When the reaction [C5H14NSi]* + Mo(NtBu)2(NMe2)2 → NMe2* + [C5H14NSi]Mo(NtBu)2(NMe2)* (Mo(NtBu)2(NMe2)2 = bis(tert-butylimido)bis(dimethylamido)molybdenum) at a full inhibitor layer of (dimethylamino)trimethylsilane (bound by SiMe3(NMe2) → SiC5H14N* + ½ H2; 2.0 per nm²) on bare W(110) surface (1.48 nm² of surface per supercell) is calculated with r²SCAN+rVV10, the shorter of the two reacting Mo-N distances at the TS is 2.71 angstrom, the reacting Mo-N distance at the transition state (longer of two) is 4.07 angstrom and the d(N–W) of the reacting pair at the TS is 2.30 angstrom.
We ran r²SCAN+rVV10 on the reaction N-H* + MoO2Cl2 → N-MoO2Cl* + HCl at a full inhibitor layer of butylamine (bound by BuNH2 → C4H11N*; 1.7 per nm²) on amorphous Si3N4 surface with 4.3 NH2 nm⁻² and 4.3 NH nm⁻² (1.16 nm² of surface per supercell) (remark: an unconfirmed saddle; one patch of a glass that a learned potential made; the slab has a lower form) and found that its d(Mo–N) of the reacting pair at the TS is 2.31 angstrom, its d(N–H) of the reacting pair at the TS is 1.02 angstrom, its d(Mo–Cl) of the reacting pair at the TS is 2.90 angstrom and its d(H–Cl) of the reacting pair at the TS is 2.42 angstrom.